First-principles data

With DFT (r2SCAN), we obtain for ordered Ta0.8Nb0.2C in P63/mmc a net spin moment of 0.00 μB per atom.

Experimentally, the (321) surface of W (Im-3m) has a work function of 4.52 eV ((321) face, 298 K, field emission). With DFT-PBE, we obtain for a tungsten(321) slab a work function φ of 4.43 eV.

Calculations on Pt/ZnS(3 ML)/Si(110) with LDA yield an n-type Schottky barrier height of 0.937 eV, a log10 of the midgap density of states of 13.12 per eV and cm² and a W_sep of 1.44 J/m2.

Calculations on ScY3H in Pm-3m with r²SCAN+rVV10 yield a ρ_calc of 4.32 g/cm^3, a cohesion energy of 4.03 eV per atom and a DOS at the Fermi level of 1.256 per eV per atom.